DFT results

Within RPBE + dilute-defect thermodynamics, Si_Mo in tetragonal MoSi₂ in I4/mmm (remark: not checked against measurements; may not be converged with the cell's size) is found to have an effective formation energy at 300 °C in the stoichiometric crystal of 3.62 eV, an E_f^eff (300 °C, 0.2 at.% excess Mo) of 8.47 eV and an E_f^eff (300 °C, 0.2 at.% excess Si) of 0.45 eV.